DFT results

Calculations on W incorporated on the In sublattice (WIn) in InAl3As4 (P-43m, No. 215) (chemically ordered alloy) with r2SCAN (remark: this charge state isn't settled) yield a nearest-neighbour W–As distance, charge state 0 of 2.51 Å, a distance of the W atom from the lattice site, charge 0 of 0.07 Å, a nearest-neighbour W–As distance, charge state -1 of 2.46 Å and a distance of the W atom from the lattice site, charge -1 of 0.00 Å.